First-principles data

## silver on the Ni sublattice at the Σ3 (111)[1$\bar{1}$0] symmetric tilt grain boundary in NiAl with the CsCl structure, 3.52 solute atoms per nm²
r²SCAN results
minimum Ag–Ni separation: 2.47 Å
minimum Ag–Al separation: 2.54 Å
Bader charge on the silver solute: -1.67 e
extra boundary-normal displacement of the grains compared with the clean boundary (positive = expansion): 0.22 Å